First-principles data

Q: What does r²SCAN give for a B substitutional on Be in BeH2O2 (P212121) (sublattice concentration 1/8)?
A: The ΔE_sub is 4.5 eV.

Q: What does PET-OMat-S+D3(BJ) (machine-learned potential) give for an I substitutional on S (site 3 of 3) in Ag4Rb2S3 (C2/m) (sublattice concentration 1/12)?
A: The ΔE_sub is 0.1 eV.